Q: What does r2SCAN+rVV10 give for Br6 Pb1 Pr1 Tl1 [No. 163]?
A: The electron DOS effective mass is 5.3 m_0, the 300 K effective density of conduction-band states N_C is 3e+20 per cm³, the E_CB2 − E_CB1 is 0.00 eV, the hole mass is 0.98 m_0, the m_h* (DOS) is 0.94 m_0 and the effective density of states in the valence band at 300 K is 2.3e+19 per cm³.